DFT results

According to EAM (force field), Ag₃Pt (Pm3̄m) (+2.25% biaxial strain parallel to (001)) has an elastic strain energy of 5.244 meV atom⁻¹ and a mean in-plane normal stress in the tension-positive convention of 2.146 GPa.
At the PET-OMat-S+D3(BJ) (machine-learned potential) level, MoSTe (R3m) (+2.4% biaxial strain parallel to (0001)) shows an elastic strain energy of 15.96 meV atom⁻¹ and a mean in-plane normal stress in the tension-positive convention of 5.112 GPa.
At the DFT-PBEsol level, InAlPAs (R3m) (+2% biaxial strain in the (0001) plane, other dimensions held) shows an elastic strain energy of 9.386 meV atom⁻¹ and a mean in-plane normal stress in the tension-positive convention of 3.016 GPa.
At the DFT-PBE level, ordered Mg₀.₅Zn₀.₅Al₂O₄ (F4̄3m) (uniaxial [001] strain of -3%) shows an elastic strain energy of 4.603 meV atom⁻¹ and a σ_uniaxial (tensile > 0) of -4.727 GPa.
At the GFN1-xTB (tight binding) level, Pb₃Se₂Te (Immm) (uniaxial [010] strain of -1.6%) shows an elastic strain energy of 6.892 meV atom⁻¹ and a σ_uniaxial (tensile > 0) of -5.150 GPa.
At the SevenNet-l3i5 (machine-learned potential) level, Nb₃V₃As₂ (R32) (uniaxial [112̄0] strain of +1.6%) shows an elastic strain energy of 2.384 meV atom⁻¹ and a σ_uniaxial (tensile > 0) of 3.138 GPa.
At the MACE-MPA-0 (machine-learned potential) level, BAlSb₂ (P4̄m2) ([110] axis strained by +2.4%, remaining dimensions unchanged) shows an elastic strain energy of 3.476 meV atom⁻¹ and a σ_uniaxial (tensile > 0) of 1.942 GPa.
According to EAM (force field), Ag (Fm-3m) (-3% uniaxial strain along [110]) has an elastic strain energy of 5.887 meV atom⁻¹ and a σ_uniaxial (tensile > 0) of -3.938 GPa.
At the SevenNet-l3i5 (machine-learned potential) level, NbWGe2Si2 (Cm) (+1% biaxial strain in the (001) plane) shows an elastic strain energy of 2.604 meV atom⁻¹ and a mean in-plane normal stress in the tension-positive convention of 2.788 GPa.
According to DFT-PBE, Sc4InN5 (C2/m) (-1% uniaxial strain along [100]) has an elastic strain energy of 1.279 meV atom⁻¹ and a σ_uniaxial (tensile > 0) of -3.461 GPa.
At the DFT-PBEsol level, ordered Ge₀.₄Si₀.₆ (Cm) (-2% biaxial strain parallel to (010)) (remark: doubtful) shows an elastic strain energy of 10.23 meV atom⁻¹.
At the CHGNet 0.3.0 (machine-learned potential) level, Li2ZnCdP2 (P-4m2) (-2% uniaxial strain along [100]) shows an elastic strain energy of 0.640 meV atom⁻¹ and a σ_uniaxial (tensile > 0) of -0.672 GPa.
According to PET-OMAD-S (machine-learned potential), IrAl₃ (R3̄m) (uniaxial [11̄00] strain of -1.6%) has an elastic strain energy of 1.982 meV atom⁻¹ and a σ_uniaxial (tensile > 0) of -2.531 GPa.
At the PET-MAD-S 1.6+D3(BJ) (machine-learned potential) level, ordered Ga₀.₇₅Al₀.₂₅Sb₀.₂₅P₀.₂₅As₀.₅ (Pm) ((001) plane strained biaxially by +1.5%, remaining dimensions unchanged) shows an elastic strain energy of 5.068 meV atom⁻¹ and a mean in-plane normal stress in the tension-positive convention of 2.271 GPa.
According to PET-OMat-S (machine-learned potential), IrNi₃Ge₂Si₂ (Pm) (+3% biaxial strain parallel to (100)) has an elastic strain energy of 13.30 meV atom⁻¹ and a mean in-plane normal stress in the tension-positive convention of 5.048 GPa.
At the GFN1-xTB (tight binding) level, ordered Zr₀.₅Ti₁.₅VN₃ (Pmm2) (-1.6% biaxial strain parallel to (001)) shows an elastic strain energy of 6.219 meV atom⁻¹ and a mean in-plane normal stress in the tension-positive convention of -7.931 GPa.